First-principles data

Crystal & Symmetry & Case & Method & Surface energy [J/m²] \\
\hline
BiV3O9 & C2221 & (010) surface & r²SCAN & 0.25 \\
orthorhombic ScYS3 & #62 & (1 0 0)-oriented surface & r²SCAN+rVV10 & 1.00 \\
AgCr2Se4 & R-3m & (01-12) surface & r²SCAN & 0.41 \\
Cd6Si2As5Cl5 & C2 & (20-1) surface & r²SCAN & 0.33 \\